Computed values

HSE run on monoclinic CaTl2I4 [C2/m] (remark: doubtful: the cell's symmetry or starting geometry may have kept it from a lower structure) finished: calculated E_g (direct) = 3.549 eV
DFT-LDA run on PdNiTe4 [P2/m] finished: atomic volume = 22.4 Å^3/atom
TM run on NaTi2BiO6 [R3] finished: ΔH_f = -2.55 eV per atom
HISS run on SrPb5Si2Cl4 [C2/m] finished: largest normal-mode wavenumber at the simulation cell's Brillouin-zone center = 321.2 1/cm
GGA-PBEsol run on orthorhombic Sc2InN3 [Pmmm] finished: atomic volume = 11.7 Å^3/atom
BLYP run on tetragonal VPd2Au [P4/mmm] finished: density of states within about 0.2 eV of the Fermi energy = 0.934 states/eV per atom, mean magnitude of the group velocity on the Fermi surface = 3.836 10⁵ m/s
GGA-PBEsol run on orthorhombic NbNiB4 [Cmmm], on the lattice of ZrNiB4 finished: density of states within about 0.4 eV of the Fermi energy = 0.410 states/eV per atom
GGA-PBEsol run on orthorhombic Sn3GeC4 [Amm2] finished: largest normal-mode wavenumber at the simulation cell's Brillouin-zone center = 716.6 1/cm, E_mix (ref. GeC and SnC, both P42/mnm) = 42.91 meV per atom